crystal, symmetry, case, theory, remark, result, experiment
Al3BN3P, "P3m1, #156", keeping the Ga3BN3P lattice, PBEsol+D3, -, computed min. direct gap 1.175 eV, -
NbAu3Te4, "P-43m, #215", -, PBEsol, -, computed min. direct gap 1.195 eV, -
TaRh2B4, Immm, -, r2SCAN, without LO-TO splitting, maximum zone-center phonon frequency (no LO-TO splitting) 747 cm-1, -
Bi2Se3, R-3c, on the lattice of Bi2S3, HSE06, -, computed min. direct gap 1.249 eV, unstrained Bi2Se3 (R-3m): band gap 0.3 eV (298 K)
NaLiTeO4, I-4, +1.6% uniaxial strain along [110], mTASK, -, computed min. direct gap 5.419 eV, -
AgHfSc, "P21/m, #11", -, PET-MAD-S 1.6 (machine-learned potential), -, mean atomic volume 21 Å3/atom, -
full-Heusler SnCo2Mn, -, +1.12% [110]/[001] shear strain, PBEsol, -, DOS near EF (about ±0.2 eV) 0.331 states/eV per atom; mean Fermi speed 5.296 10⁵ m/s; spin polarisation of the electronic states near the Fermi level 82.00 %; maximum atom-resolved spin moment 3.142 Bohr magnetons; total energy per atom referenced to zero strain 0.613 meV per atom; shearing stress 1.365 GPa, "unstrained SnCo2Mn (L2_1, Fm-3m): ordered moment 3.6 μB (for Mn)"
TiCu4Te4, "I-42m, #121", under an applied pressure of 4 GPa, DSH, -, computed electronic band gap 1.8 eV, -
ordered Sc2Hf0.5Ti0.5Ir3, "C2/m, #12", -, HSE06, -, computed electronic band gap 0.0 eV, -
In2Ni3Ge, "P6/mmm, #191", "(11-20) biaxial strain, ε = -1.6%", PBEsol, without LO-TO splitting, maximum zone-center phonon frequency (no LO-TO splitting) 315 cm-1, -
Hf4AsN2S, P-6m2, on the lattice of Hf4AuN2S, optB88-vdW, -, computed electronic band gap 0.0 eV, -
V2ZnO4, "Fd-3m, #227", -, PET-OMat-S (machine-learned potential), not the ground state, wavenumber of the lowest-lying optical phonon at the Brillouin zone centre (negative if imaginary) 164.3 cm-1, -